Simulation summary

LAK run on hcp Tb (remark: 4f moments left out) finished: Tb spin moment = 0.40 μ_B; vs experimental value: ordered moment 9.5 μB (hcp, for Tb, neutron diffraction)